Simulation summary

Formula & Space group & System & Functional & Remark & Result \\
\hline
Si2GeC3 & Cm, No. 8 & Cm configuration, 33% heteroatomic pairs & r²SCAN & - & volume 10.8 Å³ per atom \\
MnOs6Ga6 & Immm, No. 71 & - & PBEsol & doubtful: it relaxed to a cell whose proportions differ from the given one's by over 8% & ΔH_f 0.30 eV atom⁻¹ \\